- AuAgPd2Sc2 (Amm2): DFT (LDA) (remark: doubtful: it includes the strain energy of another functional's geometry) mixing enthalpy with respect to I4mm ScPdAg and I4mm ScPdAu -6.149 meV/atom